According to r²SCAN, a Cd$_{Ga}$-Cd$_{Ga}$ pair in α-GaN (in its lowest form at each charge) (remark: not checked against measurements) has a (0/-1) defect level above the top of the valence band of 0.33 eV, a dε(0/-1)/dP, referenced to the VBM of 2 meV/GPa and a pressure dependence of the (0/-1) level depth below E$_{C}$, d(E$_{C}$ − E$_{T}$)/dP of 33 meV/GPa.
At the HSE level, O on N's site with added H near the interface of Al2O3 on GaN(0001) (6.2 Å into the GaN from interface 2, the N face, (000-1), of GaN against Al2O3) (remark: one site in one model; the passivant doesn't stay bonded at the defect) shows a total spin moment in charge state 0 of 0.00 μB.
At the r²SCAN level, hydrogen interstitial (H_i) in a-Al-Sn-Zn-O with Al:Sn:Zn = 1:2:4 (charge 0, with H bonded to Zn at 1.72 Å, Sn at 1.95 Å, and 2.32 Å from the nearest O) (remark: a learned potential made the glass) shows a Bader atomic charge of H of -0.34 e.
At the r2SCAN with HSE06 band edges level, Na on Ga's site in GaAl3P4 in P-43m (an ordered alloy) (remark: not converged with the cell's size; may be too deep) shows a (+1/0) defect level above the top of the valence band of 0.24 eV and a (+1/0) defect level below the bottom of the conduction band of 2.07 eV.
At the HSE06 on r2SCAN geometries level, As substituting for Ga at the P core of a 30° Shockley partial in cubic GaP in F-43m (Burgers vector 1/6⟨112⟩, line along ⟨110⟩, glide plane (111), core structure: glide set, with its core atoms paired along the line, one defect per 15.4 Å of line) (remark: the same calculation in r2SCAN missed its lab check in Si) shows a defect–dislocation binding energy at E$_{F}$ = E$_{V}$ + 0.36 eV, positive for attraction of 0.03 eV and a defect–dislocation binding energy at E$_{F}$ = E$_{V}$ + 1.34 eV, positive for attraction of 1.30 eV.
At the rev-vdW-DF2//r2SCAN+rVV10 level, the etch step (*Si)2(*SiH)Si(OCH3) + HCl(g) → (*Si)2SiCl(OCH3) + *SiH2 (HCl breaking the Si-Si dimer bond) on Si(100)-(2×1), with one H on each dimer atom (1.18 nm² cell) (remark: not checked against measurements) shows an adsorption energy of the pre-reaction complex (negative if exothermic) of -0.37 eV and a product energy minus the sum of the isolated reactant energies of -0.94 eV.
At the transition-state theory on r2SCAN+rVV10 level, a single Ti adatom at a close-packed step on vicinal Ir(100) (remark: this method missed its lab check on barriers) shows a rate constant k(25 °C) per path for terrace hops of 0.00012 s⁻¹, a rate constant k(100 °C) per path for terrace hops of 0.25 s⁻¹, a rate constant k(250 °C) per path for terrace hops of 1500 s⁻¹ and a rate constant k(400 °C) per path for terrace hops of 180000 s⁻¹.
According to r2SCAN ΔSCF on r2SCAN+rVV10 geometries, a surface Ni atom (bonded to 4 Si, and to 2 C of the adsorbate; 0.3 Å above the adsorbate-free surface's top heavy atom) beside intact adsorbed pyrrole on NiSi(010) (clean surface, Pnma indexing, b = shortest axis) (coverage 0.89 per nm²) (remark: its lab check passed, but had no case like this; the thin slab distorts; the surface is metastable, as it has a lower form; its calibration, in a metal, may not carry over) has a Ni 2p3/2 BE (vs. E$_{F}$, one-point calibration to experiment) of 853.25 eV.
According to DLPNO-CCSD(T)/CBS//B3LYP-D4 plus ωB97M-V/SMD solvation, the aqueous cleavage of the Ge-N bond of GeF3-NH2 (a cluster model of the oxidised surface of a nitride of Ge) by F⁻ (3 further explicit waters, etchant at 1 mol/L, associative path) (remark: this method missed its lab check; the change with temperature is unreliable) has a lg(k/s⁻¹) per bond from Eyring theory at 80 °C and c(etchant) = 1 mol/L of 3.2.
At the r²SCAN level, one impact of a neutral 25 eV Ar atom on β-phase Si$_{3}$N$_{4}$(0001) bearing NH$_{2}$ and NH at 6.0 and 6.0 per nm², after addition of HCl at 5.3 per nm² (incident along the normal, aimed at a point 0.1 Å from the highest Si atom, on a line that passes 1.22 Å from H 4.1 Å above the top and 0.33 Å from H 3.1 Å above the top, slab at 0 K, at the moment of the greatest force on the projectile) (remark: not checked against measurements; one trajectory, not a mean) shows a PE vs. resting slab + distant projectile of 5.97 eV.
At the rev-vdW-DF2 level, the atomic Si adsorbate on the Cu(100) slab (1.7 Si atoms/nm², most stable site) (remark: this method missed its lab check on pure metals) shows an adsorption energy of Si w.r.t. the bulk Si chemical potential, negative if exothermic of 0.03 eV.
At the harmonic transition-state theory on r2SCAN+rVV10//rev-vdW-DF2 level, the reaction Ni(dmap)* → Ni* + dmap* on Al/Ni-terminated NiAl(110) precovered with 5.3 Al(CH3) per nm² (0.94 nm² cell, dmap: 1-dimethylamino-2-propoxide) (remark: the same calculation in rev-vdW-DF2 missed its lab check on clean surfaces' barriers; the saddle has no imaginary mode on a rigid slab; a lower path may have been missed; DFT didn't follow the whole path) shows a log10 of the forward rate coefficient in s⁻¹ at 200 °C of 6.9, a log10 of the forward rate coefficient in s⁻¹ at 300 °C of 8.0 and a log10 of the forward rate coefficient in s⁻¹ at 400 °C of 8.7.
According to DD-PBE0 on HSE06 geometries, Sc on Al's site next to interstitial N in wurtzite AlN in P63mc (charge +2, spin 1/2, about Cs symmetry, nucleus: N with 4 Al at 1.84 to 1.91 Å, 3.02 Å from the atom with the most spin, mean of 2 alike) (remark: the sign means little, as η is near 1) has a C$_{Q}$(¹⁴N) of -0.20 MHz.
At the r2SCAN+rVV10//rev-vdW-DF2 level, RhCl3 adsorbed on Al/Rh-terminated RhAl(110) precovered with 11.9 H per nm² (1.01 nm² cell) (remark: the same calculation in rev-vdW-DF2 missed its lab check on clean surfaces; it may split as it lands; an adsorbed state may be short-lived) shows a ΔΔE_ads vs. clean surface (positive = weaker binding) of 0.26 eV.
According to RPBE, diffusion of Si atoms along the Σ5 (310) symmetric tilt grain boundary ([001] tilt axis) in bcc W (remark: the same calculation in r2SCAN missed its lab check) has an activation energy for diffusion along [001] (including any defect formation energy) of 2.33 eV, an activation energy for diffusion along [1-30] (including any defect formation energy) of 2.33 eV, a change in diffusion activation energy from bulk to boundary (direction of lowest activation energy) of -2.36 eV and a minimum Q$_{gb}$ plus segregation energy, relative to lattice diffusion of -3.40 eV.
According to binary-encounter-Bethe (BEB) theory on G0W0 levels//ωB97X-D3(BJ), gaseous AlMe2(OtBu) (name: (tert-butoxo)dimethylaluminium) (remark: this method missed its lab check) has a total electron ionization (EI) cross-section maximum of 23.0 Å².